{"compound": "Fr2 H12 N6 Sn1", "space_group": "P-3, trigonal", "method": "DFT-HSE06", "calculated minimum direct energy gap [eV]": 3.68, "calculated E_g^SOC [eV]": 3.60, "calculated spin-orbit-corrected direct band-gap energy [eV]": 3.60}
{"compound": "O12 Sc6 Te1", "space_group": "R-3, rhombohedral", "method": "DFT-HSE06", "calculated minimum direct energy gap [eV]": 5.41, "calculated E_g^SOC [eV]": 5.41, "calculated spin-orbit-corrected direct band-gap energy [eV]": 5.41}